Simulation summary

With r2SCAN, we obtain for La12Ni6Ga (space group Im-3) a DOS at the Fermi level of 0.96 per eV per atom.

With r2SCAN, we obtain for PaCu4Si3 (space group P4/mmm) a DOS at the Fermi level of 0.48 per eV per atom.